DFT results

monoclinic ZrO2 (P21/c), Ni on Zr's site, charge -1, spin 1/2, about C1 symmetry, nucleus: O with 3 Zr at 2.13 to 2.39 Å and 1 Ni at 2.19 Å, 2.19 Å from the atom with the most spin; DD-PBE0 on HSE06 geometries; isotropic ¹⁷O hyperfine coupling a -7.77 MHz; axial ¹⁷O hyperfine coupling b (A∥ = a + 2b) 1.12 MHz; quadrupole coupling eQVzz/h of ¹⁷O -2.92 MHz; net spin on the atom (in its Voronoi cell) -0.011 electrons
ferroelectric orthorhombic HfO2, Mg_Hf-Sc_Hf complex, charge 0, spin 1/2, about C1 symmetry, nucleus: O with 3 Hf at 2.05 to 2.26 Å, 2.48 Å from the atom with the most spin; r²SCAN on HSE06 geometries (remark: a lower, rearranged state exists; the electron may be partly the host's own; in a test radical the isotropic part was over 25% off the all-electron value); isotropic ¹⁷O hyperfine coupling a -30.6 MHz; axial ¹⁷O hyperfine coupling b (A∥ = a + 2b) -26.1 MHz
α-Al2O3, Ge_Al-N_O complex, charge +1, spin 1/2, about C1 symmetry, nucleus: O with 4 Al at 1.85 to 1.99 Å, 2.73 Å from the atom with the most spin; r²SCAN on HSE06 geometries (remark: in a test radical the isotropic part was over 25% off the all-electron value); isotropic ¹⁷O hyperfine coupling a -2.08 MHz; axial ¹⁷O hyperfine coupling b (A∥ = a + 2b) -2.80 MHz